Compound  System  Theory  Remark  Stable charge across the gap of Si0.75Ge0.25 [e]
O vacancy with added 2 F near the interface of SiO2 on Si0.75Ge0.25(001) strained to Si  0.4 Å into the amorphous SiO2 from interface 1  DFT (r2SCAN)  one site in one model; shallow levels aren't counted  0.00